Q: What does transition-state theory on HSE06-D3(BJ)//r2SCAN+rVV10 give for HfCl4 adsorbed on a full inhibitor layer of benzotriazole (bound by benzotriazole + OH* → C6H4N3* + H2O; 2.1 per nm²), less one molecule per cell, on amorphous SiO₂ with 4.1 OH/nm² (in-plane cell area 1.45 nm²) (remark: not checked against measurements; one patch of a glass that a learned potential made; the reference layer relaxed to a lower form; the slab has a lower form; with estimated vibrations)?
A: The Arrhenius E_a for molecular desorption at 250 °C is 1.41 eV, the decadic logarithm of the molecular desorption rate constant in s⁻¹ at 150 °C is 0.3, the decadic logarithm of the molecular desorption rate constant in s⁻¹ at 250 °C is 3.5 and the decadic logarithm of the molecular desorption rate constant in s⁻¹ at 350 °C is 5.7.

Q: What does transition-state theory on optB88-vdW//r2SCAN+rVV10 give for MoCl5 adsorbed on a full inhibitor layer of 1,2,4-triazole (bound by triazole + NH2* → C2H2N3* + NH3; 3.4 per nm²) on amorphous Si₃N₄ with surface densities of 4.3 NH₂ and 4.3 NH per nm² (in-plane cell area 1.16 nm²) (remark: not checked against measurements; one patch of a glass that a learned potential made; the slab has a lower form; with estimated vibrations)?
A: The Arrhenius E_a for molecular desorption at 400 °C is 1.52 eV, the decadic logarithm of the molecular desorption rate constant in s⁻¹ at 250 °C is 4.4, the decadic logarithm of the molecular desorption rate constant in s⁻¹ at 400 °C is 7.7 and the decadic logarithm of the molecular desorption rate constant in s⁻¹ at 550 °C is 9.7.

Q: What does transition-state theory on optB88-vdW//r2SCAN+rVV10 give for tricarbonyl(2,3-dimethylbutadiene)ruthenium adsorbed on W(110) (clean surface) (in-plane cell area 1.13 nm²) (remark: not checked against measurements)?
A: The Arrhenius E_a for molecular desorption at 250 °C is 4.76 eV, the decadic logarithm of the molecular desorption rate constant in s⁻¹ at 150 °C is -35.0, the decadic logarithm of the molecular desorption rate constant in s⁻¹ at 250 °C is -24.1, the decadic logarithm of the molecular desorption rate constant in s⁻¹ at 350 °C is -16.8 and the decadic logarithm of the molecular desorption rate constant in s⁻¹ at 450 °C is -11.5.